the gas-phase reaction Ru(dmbd)(CO)2 + Si(OH)(NH2)3 → RuH(OSi(NH2)3)(dmbd)(CO)2 (second reactant: a molecular model of a silanol on nitride; surface modeled: silicon nitride; dmbd: 2,3-dimethylbutadiene) was studied in PW6B95-D3(BJ)//ωB97X-D3(BJ) (remark: not checked against measurements; the new group bends back onto the metal, which a surface may not allow), where its ΔH_r(T = 298 K) equals -59.2 kJ/mol.
Within r2SCAN-D4//ωB97X-D3(BJ), the gas-phase protolysis RuCp2 + PH3 → Ru(PH2)Cp + CpH (remark: the same calculation in ωB97M-V missed its lab check on transition metals' reaction enthalpies) is found to have a ΔH_r(T = 298 K) of 231.6 kJ/mol.